Calculated properties

Crystal & Space group & Case & Method & Remark & Result \\
\hline
K$_{2}$LiGaAs$_{2}$ & Cmce & (110) surface, 14.4 Å film & HISS & - & calculated bandgap 1.76 eV \\
BaMgCu & P4/nmm & (100) surface, 4.3 Å film & DFT (PBEsol) & - & density of electronic states g(E) within roughly 0.2 eV on either side of the Fermi level 0.834 states/eV per atom \\
ordered GaP$_{0.25}$As$_{0.75}$ & Pm & - & DFT (PBEsol) & - & cell parameter a 6.861 Å; length of lattice vector b 3.963 Å; unit-cell parameter c 13.14 Å \\
CuPtF6 & R-3 & (10-10) surface, 5.8 Å film & r2SCAN meta-GGA & - & ionisation energy 8.87 eV \\
ScNiSn & F$\bar{4}$3m & (110) surface, 8.6 Å film & DFT (PBEsol) & - & density of electronic states g(E) within roughly 0.2 eV on either side of the Fermi level 0.715 states/eV per atom \\
Fe$_{4}$CoPdNi$_{2}$ & I4mm & (100) surface, 3.6 Å film & DFT (PBEsol) & - & density of electronic states g(E) within roughly 0.2 eV on either side of the Fermi level 1.083 states/eV per atom; spin polarisation in the vicinity of the Fermi level -64.97 %; maximum atom-resolved spin moment 2.962 μB \\
Ir3RhIn4 & I4/mmm & neutral Ir vacancy (14-fold site), 32-atom cell & MS-PBEl & - & density of electronic states g(E) within roughly 0.4 eV on either side of the Fermi level 0.470 states/eV per atom \\
BaPd$_{2}$Ga & Pmmn & (100) surface, 8.7 Å film & r2SCAN+SOC & - & surface energy per unit area 0.89 J/m2 \\
HfPtNiZn & I$\bar{4}$m2 & neutral nickel on the platinum site (NiPt), 32-atom cell & HSE06 hybrid DFT & - & density of electronic states g(E) within roughly 0.4 eV on either side of the Fermi level 0.311 states/eV per atom \\
Ta$_{2}$S$_{3}$ & P2$_{1}$/m & (110) surface, 8.6 Å film & r2SCAN+SOC & doubtful: it includes the strain energy of another functional's geometry & surface energy per unit area 1.47 J/m2 \\
La$_{2}$ScTe$_{2}$S$_{2}$ & I4/mmm & (100) surface, 7.2 Å film & r2SCAN meta-GGA & - & density of electronic states g(E) within roughly 0.2 eV on either side of the Fermi level 0.491 states/eV per atom \\
AgIn$_{4}$ & I4/m & (001) surface, 9.8 Å film & DFT (PBEsol) & doubtful: the cells may differ in a second way, such as a distortion that only some of them made, so their differences needn't come from the stated change & density of electronic states g(E) within roughly 0.2 eV on either side of the Fermi level 0.373 states/eV per atom \\
LaBiIn$_{2}$O$_{6}$ & Pmn2$_{1}$ & - & DFT (PBEsol) & - & calculated bandgap 2.78 eV \\
ordered ScTa$_{0.5}$Nb$_{0.5}$O$_{4}$ & Immm & - & AM05 & - & conduction-band effective mass 0.90 m_0 \\
In$_{3}$Ga$_{3}$P$_{4}$As$_{2}$ & Pmm2 & neutral arsenic-site vacancy (VAs) (next to 2 Ga and 2 In), 24-atom cell & HSE06 hybrid DFT & - & calculated max. energy gap near E$_{F}$ 0.256 eV; calculated energy gap between occupied and unoccupied states 0.000 eV \\
LaZrSbO$_{6}$ & P312 & - & r2SCAN meta-GGA & - & conduction-band effective mass 0.59 m_0 \\
antifluorite Li$_{2}$O & - & (311) surface, 18.0 Å film & mBEEF & - & electron affinity 1.52 eV \\
WSnS$_{3}$Se & Imm2 & (110) surface, 15.3 Å film & r2SCAN meta-GGA & - & surface energy per unit area 0.27 J/m2 \\
IrAg$_{2}$Zn$_{8}$ & Immm & (001) surface, 17.0 Å film & r2SCAN meta-GGA & - & density of electronic states g(E) within roughly 0.2 eV on either side of the Fermi level 0.304 states/eV per atom \\
PbB4O7 & Pmn21 & S substituting for O (site 1 of 4), 1 in 28 & HSE06 hybrid DFT & - & calculated max. energy gap near E$_{F}$ 4.692 eV; calculated energy gap between occupied and unoccupied states 4.692 eV \\
HfRhGe & P$\bar{6}$2m & (10$\bar{1}$0) surface, 22.7 Å film & r2SCAN meta-GGA & - & density of electronic states g(E) within roughly 0.2 eV on either side of the Fermi level 0.572 states/eV per atom \\
Sc3FeSi3 & C2/m & Ni substituting for Fe, 1 in 6 & mBEEF & doubtful: it includes the strain energy of another functional's geometry & substitutional energy -0.78 eV \\
Ca$_{4}$Cu & Cc & lithium substituting for copper (LiCu), 1 in 6 & r2SCAN+rVV10 & - & density of electronic states g(E) within roughly 0.4 eV on either side of the Fermi level 0.885 states/eV per atom \\
Mg$_{3}$Hf$_{2}$ & R$\bar{3}$m & zirconium substituting for hafnium (ZrHf), 1 in 14 & rMS-RPBEl & - & density of electronic states g(E) within roughly 0.4 eV on either side of the Fermi level 0.641 states/eV per atom \\
ordered In$_{0.75}$Al$_{0.25}$N & P3m1 & tin substituting for aluminum (SnAl) (site 2 of 2), 12.5% Sn & HSE06 hybrid DFT & - & calculated max. energy gap near E$_{F}$ 0.617 eV; calculated energy gap between occupied and unoccupied states 0.000 eV \\
Zr2NbCN2 & P-3m1 & Si substituting for C, 11.1% Si & DFT (PBEsol) & - & density of electronic states g(E) within roughly 0.4 eV on either side of the Fermi level 0.323 states/eV per atom \\
LiAgBi2Se4 & P2/m & - & HSE06 hybrid DFT & - & calculated max. energy gap near E$_{F}$ 0.860 eV; calculated energy gap between occupied and unoccupied states 0.860 eV \\
Ti$_{3}$W$_{3}$Al$_{2}$ & R32 & (10$\bar{1}$0) surface, 8.2 Å film & DFT (PBEsol) & - & calculated bandgap 0.00 eV \\
ZrHf$_{2}$Se$_{5}$S & Cm & - & rev-vdW-DF2 & - & volume 24.5 Å³ per atom \\
Hf$_{2}$CrRh & P4/mmm & - & r2SCAN meta-GGA & - & density of electronic states g(E) within roughly 0.2 eV on either side of the Fermi level 0.524 states/eV per atom; average v$_{F}$ 3.406 10⁵ m/s; spin polarisation in the vicinity of the Fermi level -50.95 %; maximum atom-resolved spin moment 1.711 μB \\
Si & Ia$\bar{3}$ & substitutional silver dopant (AgSi), 1 in 64 & r2SCAN meta-GGA & - & cell parameter a 6.648 Å; average distance from the dopant site to its 4 nearest neighbors 2.479 Å; change in average atomic volume 0.026 % \\
MgY$_{2}$S$_{3}$ & I4/mmm & (001) surface, 8.2 Å film & HSE03 & - & work function Φ 1.96 eV \\